Simulation summary

tetragonal MnPdGa₂ in P4/mmm, no. 123 by PET-OMat-S (machine-learned potential) => lowest q = 0 optical phonon frequency ν_opt (minus sign if imaginary) 90.73 cm⁻¹